{"formula": "B2 NiAl", "sg": "Pm-3m", "case": "Bi substituting for Ni, 1 in 16", "xc": "HSE", "density of states within about 0.4 eV of the Fermi level [states/eV per atom]": 0.260}
{"formula": "monoclinic Ca2Ga6Zn", "sg": "C2/m", "xc": "WC", "theoretical band gap [eV]": 0.00}
{"formula": "AgCu2Al4", "sg": "R-3m", "case": "neutral Ag vacancy, 28-atom cell", "xc": "vdW-DF-cx", "density of states within about 0.4 eV of the Fermi level [states/eV per atom]": 0.294}
{"formula": "monoclinic Au3In2Pd", "sg": "C2/m", "case": "substitutional Li on the Au site (next to 8 Au, 3 In and 1 Pd), 1 in 18", "xc": "HSE", "density of states within about 0.4 eV of the Fermi level [states/eV per atom]": 0.250}
{"formula": "hexagonal MgSr5", "sg": "P-62m", "xc": "r²SCAN", "volume [Å³ per atom]": 49.3}
{"formula": "Ca3ZnAl3Sn2", "sg": "P31m", "case": "In substituting for Sn, 1 in 12", "xc": "r2SCAN+D3(BJ)-ATM", "density of states within about 0.4 eV of the Fermi level [states/eV per atom]": 0.319}
{"formula": "tetragonal Mo2V(001) slab", "sg": "I4/mmm", "case": "4.6 Å film", "xc": "DFT-LDA", "remark": "doubtful", "work function [eV]": 4.29}
{"formula": "tetragonal PdTa8(100) slab", "sg": "I4/mmm", "case": "9.6 Å film", "xc": "r²SCAN", "work function [eV]": 3.84}